r2SCAN gives Ga3AlAs2P2 (Cmm2) a density ρ of 4.320 g/cc, an average nearest-neighbor distance of 2.395 Å, a cell length a of 7.864 Å, a cell parameter along the b axis of 7.867 Å, a cell length c of 5.566 Å and an avg. NN distance at the As site (4 neighbors) of 2.436 Å. LDA gives Y2ZrAg3 (P-3m1) an electronic density of states near the Fermi level (within about 0.2 eV) of 1.238 states/eV per atom.